Calculated properties

## CdZnSb2 (space group #29), temperature: 300
r2SCAN meta-GGA results
highest principal lattice thermal conductivity (LTC) at 300 K from an r2SCAN phonon BTE calculation: 0.58 W/(m K)
isotope-pure κ_ph at T = 300 K, averaged over directions (BTE, r2SCAN): 0.51 W/(m K)
proportion of heat-carrying phonon scattering due to four-phonon interactions in an r2SCAN BTE calculation at 300 K: 33.9 %
phonon mean-free-path at a normalised accumulated thermal conductivity of 0.5 at 300 K (Peierls–Boltzmann equation, r²SCAN): 23.0 nm
a-axis lattice thermal conductivity at 300 K (r2SCAN, phonon BTE): 0.54 W/(m K)
κ_lat,b (300 K, BTE, r2SCAN): 0.40 W/(m K)

## ZnAlAsS (11-20) surface (space group #160)
r2SCAN meta-GGA results
ionisation energy: 5.74 eV

## Cr5C4N (space group Amm2)
r2SCAN meta-GGA results
atomic volume: 8.1 Å³/atom

## Na2AgSb2 (2 0 -1) surface (space group #12)
r2SCAN+rVV10 results
surface formation energy: 0.51 J/m²

## Mg6ZrS8 (space group Cmmm)
HSE06 hybrid DFT results
atomic volume: 18.8 Å³/atom

## Si3Te2O12 (space group #148)
r2SCAN meta-GGA results
magnetic moment per atom: 0.00 μB/atom

## yttrium metaborate (space group #9), no spin
HSE06 hybrid DFT results
formation enthalpy: -2.78 eV/atom

## YScSe3 (space group #62)
r2SCAN meta-GGA results
density ρ: 5.07 g/cm³
formation energy with respect to competing phases: 23 meV/atom
E_coh: 5.21 eV/atom

## RuOsBe2Ge2 (space group #38), temperature: 300
Boltzmann equation in PET-MAD, on a structure that the potential relaxed and DFT didn't results
Tr(κ_L)/3 at 300 K (BTE, ML interatomic potential): 13.27 W/(m K)
lattice thermal conductivity (LTC) along the highest-LTC direction, MLFF-based BTE, 300 K: 15.84 W/(m K)
LTC in the most thermally resistive direction at 300 K from the phonon Boltzmann equation with MLIP force constants: 11.75 W/(m K)
ratio of maximum to minimum directional lattice thermal conductivity at 300 K from the Boltzmann transport equation with a machine learning interatomic potential: 1.35
mean lattice contribution to the thermal conductivity at 300 K with all elements monoisotopic (Boltzmann equation, machine-learnt potential): 14.28 W/(m K)
MLIP-BTE average phonon linewidth normalized by frequency at 300 K: 0.59 %

## Ru2TaIn (space group #225)
HSE06 hybrid DFT results
calculated E_g (direct): 0.47 eV

## GaSiPN4 (space group #148)
r2SCAN meta-GGA results
formation enthalpy: -0.84 eV/atom

## CaY3O2N2 (space group #139)
r2SCAN meta-GGA results
calculated band gap: 0.00 eV